Computed values

compound & space group & method & average volume per atom [Å3/atom] \\
\hline
trigonal B8NAs4Sb3 & P3m1 & DFT (LDA) & 14.0 \\